First-principles data

formula; space group; functional; computed energy band gap [eV]
CuAl₆; R-3, #148; HSE06; 0.00